Simulation summary

With hybrid DFT (HSE06), we obtain for a defect pair of a N vacancy defect and a substitutional Be impurity at the Ga site in alpha-GaN (in its lowest form at each charge) (remark: not checked against measurements) a change in formation energy at a hydrostatic volume change of -1.5% (charge +2, Fermi level at the valence band top) of 53 meV, a change in formation energy at a hydrostatic volume change of +1.5% (charge +2, Fermi level at the valence band top) of -62 meV, a change in formation energy at -2% biaxial strain in the (001) plane (charge +2, Fermi level at the valence band top) of 251 meV, a change in formation energy at +2% biaxial strain in the (001) plane (charge +2, Fermi level at the valence band top) of -76 meV, a change in formation energy at -1% strain under uniaxial stress along [100] in the most favourable orientation (charge +2, Fermi level at the valence band top) of 94 meV and a change in formation energy at +1% strain under uniaxial stress along [100] in the most favourable orientation (charge +2, Fermi level at the valence band top) of 2 meV.
With hybrid DFT (HSE06), we obtain for Hf on Al's site next to interstitial H in alpha-Al2O3 (R-3c) (in its lowest form at each charge) (remark: not checked against measurements) a change in formation energy at a hydrostatic volume change of -1.5% (charge 0) of 311 meV, a change in formation energy at a hydrostatic volume change of +1.5% (charge 0) of -300 meV, a change in formation energy at -2% biaxial strain in the (001) plane (charge 0) of 884 meV, a change in formation energy at +2% biaxial strain in the (001) plane (charge 0) of -841 meV, a change in formation energy at -1% strain under uniaxial stress along [100] in the most favourable orientation (charge 0) of 151 meV and a change in formation energy at +1% strain under uniaxial stress along [100] in the most favourable orientation (charge 0) of -151 meV.
With hybrid DFT (HSE06), we obtain for P on Ge's site next to a vacancy of Ge in diamond-cubic Ge (Fd-3m) (in its lowest form at each charge) a change in formation energy at a hydrostatic volume change of -1.5% (charge -2, Fermi level at the valence band top) of -154 meV, a change in formation energy at a hydrostatic volume change of +1.5% (charge -2, Fermi level at the valence band top) of 131 meV, a change in formation energy at -2% biaxial strain in the (001) plane in the most favourable orientation (charge -2, Fermi level at the valence band top) of -611 meV, a change in formation energy at +2% biaxial strain in the (001) plane in the most favourable orientation (charge -2, Fermi level at the valence band top) of -234 meV, a change in formation energy at -1% strain under uniaxial stress along [110] in the most favourable orientation (charge -2, Fermi level at the valence band top) of -290 meV and a change in formation energy at +1% strain under uniaxial stress along [110] in the most favourable orientation (charge -2, Fermi level at the valence band top) of -75 meV.
Calculations on a defect pair of a substitutional Sc impurity at the Mg site and a substitutional Sc impurity at the Mg site in periclase (MgO) (in its lowest form at each charge) with hybrid DFT (HSE06) (remark: the supercell may bias an open shell's anisotropy; not checked against measurements) yield a change in formation energy at a hydrostatic volume change of -1.5% (charge +1, Fermi level at the valence band top) of 152 meV, a change in formation energy at a hydrostatic volume change of +1.5% (charge +1, Fermi level at the valence band top) of -144 meV, a change in formation energy at -2% biaxial strain in the (001) plane in the most favourable orientation (charge +1, Fermi level at the valence band top) of 353 meV, a change in formation energy at +2% biaxial strain in the (001) plane in the most favourable orientation (charge +1, Fermi level at the valence band top) of -228 meV, a change in formation energy at -1% strain under uniaxial stress along [110] in the most favourable orientation (charge +1, Fermi level at the valence band top) of 79 meV and a change in formation energy at +1% strain under uniaxial stress along [110] in the most favourable orientation (charge +1, Fermi level at the valence band top) of -48 meV.
Calculations on a defect pair of a substitutional Y impurity at the Hf site and a substitutional C impurity at the O site in ferroelectric orthorhombic HfO<sub>2</sub> (in its lowest form at each charge) with hybrid DFT (HSE06) (remark: not checked against measurements) yield a change in formation energy at a hydrostatic volume change of -1.5% (charge -1, Fermi level at the valence band top) of 225 meV, a change in formation energy at a hydrostatic volume change of +1.5% (charge -1, Fermi level at the valence band top) of -211 meV, a change in formation energy at -2% biaxial strain in the (001) plane (charge -1, Fermi level at the valence band top) of 165 meV, a change in formation energy at +2% biaxial strain in the (001) plane (charge -1, Fermi level at the valence band top) of -150 meV, a change in formation energy at -1% strain under uniaxial stress along [100] (charge -1, Fermi level at the valence band top) of 67 meV and a change in formation energy at +1% strain under uniaxial stress along [100] (charge -1, Fermi level at the valence band top) of -61 meV.
With hybrid DFT (HSE06), we obtain for a defect pair of a substitutional W impurity at the Hf site and a substitutional Si impurity at the Hf site in ordered Hf<sub>0.5</sub>Zr<sub>0.5</sub>O<sub>2</sub> (Pc) (an ordered alloy, in its lowest form at each charge) (remark: the supercell may bias an open shell's anisotropy; not checked against measurements) a change in formation energy at a hydrostatic volume change of -1.5% (charge +1, Fermi level at the valence band top) of -69 meV, a change in formation energy at -1% strain under uniaxial stress along [100] (charge +1, Fermi level at the valence band top) of 80 meV and a change in formation energy at +1% strain under uniaxial stress along [100] (charge +1, Fermi level at the valence band top) of -110 meV.
With hybrid DFT (HSE06), we obtain for a defect pair of a substitutional Sn impurity at the Ga site and a substitutional Ca impurity at the Ga site in β-Ga<sub>2</sub>O<sub>3</sub> (in its lowest form at each charge) (remark: the supercell may bias an open shell's anisotropy; not checked against measurements) a change in formation energy at a hydrostatic volume change of -1.5% (charge +1, Fermi level at the valence band top) of 304 meV, a change in formation energy at a hydrostatic volume change of +1.5% (charge +1, Fermi level at the valence band top) of -322 meV, a change in formation energy at +2% biaxial strain in the (001) plane (charge +1, Fermi level at the valence band top) of -551 meV, a change in formation energy at -1% strain under uniaxial stress along [100] (charge +1, Fermi level at the valence band top) of 63 meV and a change in formation energy at +1% strain under uniaxial stress along [100] (charge +1, Fermi level at the valence band top) of -60 meV.
With hybrid DFT (HSE06), we obtain for a defect pair of a Se vacancy defect and a substitutional N impurity at the Se site in zinc-blende ZnSe (F-43m) (in its lowest form at each charge) (remark: not checked against measurements) a change in formation energy at a hydrostatic volume change of -1.5% (charge +1, Fermi level at the valence band top) of -59 meV, a change in formation energy at a hydrostatic volume change of +1.5% (charge +1, Fermi level at the valence band top) of 49 meV, a change in formation energy at -2% biaxial strain in the (001) plane in the most favourable orientation (charge +1, Fermi level at the valence band top) of -55 meV, a change in formation energy at +2% biaxial strain in the (001) plane in the most favourable orientation (charge +1, Fermi level at the valence band top) of 88 meV, a change in formation energy at -1% strain under uniaxial stress along [110] in the most favourable orientation (charge +1, Fermi level at the valence band top) of 19 meV and a change in formation energy at +1% strain under uniaxial stress along [110] in the most favourable orientation (charge +1, Fermi level at the valence band top) of 10 meV.